DFT results

When the (100) surface of InGa3Al2P6 [C2] (5.9 Å thick film) is calculated with N12-SX, the electron affinity χ is 4.76 eV.
When the (110) surface of SrYAgSSe2 [Cmcm] (3.9 Å thick film) is calculated with PBEsol, the calculated lowest direct bandgap is 1.242 eV.